First-principles data

1. CoWP in Pnma, [100], [010] shear strain component = +4.5%: SevenNet-l3i5 (machine-learned potential) E_strain 2.956 meV per atom, shearing stress 1.743 GPa
2. Ag2Cu3InSn2 in Pm, -1% (100) biaxial strain: PET-OMAD-S (machine-learned potential) E_strain 0.972 meV per atom, mean in-plane stress σ_∥ (positive = tensile) -0.823 GPa
3. 4H-stannic sulfide in P63mc, (0001) in-plane biaxial strain of +1.6%, no out-of-plane cell relaxation: PBE+D3 E_strain 5.473 meV per atom, mean in-plane stress σ_∥ (positive = tensile) 2.268 GPa
4. CaCdSn in P-62m, [11-20], [1-100] shear strain component = +3.38%: PET-MAD-S 1.6 (machine-learned potential) E_strain 2.591 meV per atom, shearing stress 0.959 GPa
5. w-aluminium nitride, uniaxial strain ε = +1% along [11-20]: PET-MAD-S 1.6 (machine-learned potential) E_strain 1.104 meV per atom, applied uniaxial stress (σ > 0 for tension) 3.297 GPa
6. Hg2ZnTe3 in Imm2, +0.75% biaxial strain in the (010) plane: LDA E_strain 0.849 meV per atom, mean in-plane stress σ_∥ (positive = tensile) 0.586 GPa
7. 2H-tungsten(IV) selenide in P63/mmc, -2% (0001) biaxial strain: GFN1-xTB (tight binding) E_strain 9.943 meV per atom, mean in-plane stress σ_∥ (positive = tensile) -4.380 GPa
8. TiNi4Al in F-43m, -2.4% biaxial strain in the (001) plane: MEAM (force field) E_strain 10.59 meV per atom, mean in-plane stress σ_∥ (positive = tensile) -5.987 GPa
9. PtAgCu3 in Cm, [010], [001] shear strain component = +2.25%: PET-OMat-S (machine-learned potential) E_strain 1.179 meV per atom, shearing stress 1.205 GPa
10. ordered W0.5Mo0.5 in R3, uniaxial strain ε = +1% along [1-100]: PET-OMat-S (machine-learned potential) E_strain 1.258 meV per atom, applied uniaxial stress (σ > 0 for tension) 2.429 GPa
11. BaSrHf2O6 in P4/mmm, +0.8% (001) biaxial strain: vdW-DF-cx E_strain 2.254 meV per atom, mean in-plane stress σ_∥ (positive = tensile) 3.098 GPa
12. ordered Hg0.5Zn0.5Se in P3m1, (10-10) in-plane biaxial strain of +1.6%, no out-of-plane cell relaxation: LDA E_strain 5.471 meV per atom, mean in-plane stress σ_∥ (positive = tensile) 2.136 GPa
13. delafossite CuRhO2 in R-3m, -1.6% uniaxial strain along [1-100]: r2SCAN E_strain 1.604 meV per atom, applied uniaxial stress (σ > 0 for tension) -2.553 GPa
14. Zr3N2O3 in Cmcm, uniaxial strain ε = -0.5% along [001]: PBEsol E_strain 0.304 meV per atom, applied uniaxial stress (σ > 0 for tension) -1.288 GPa
15. willemite-II Si3N4 in I-43d, -1.2% biaxial strain in the (111) plane: PET-OMAD-S (machine-learned potential) E_strain 5.231 meV per atom, mean in-plane stress σ_∥ (positive = tensile) -7.344 GPa
16. ordered W0.25Mo0.75S2 in Cm, uniaxial strain ε = +0.5% along [001]: GFN1-xTB (tight binding) (remark: doubtful: it relaxed to a cell whose proportions differ from the given one's by over 8%) E_strain 0.206 meV per atom, applied uniaxial stress (σ > 0 for tension) 0.748 GPa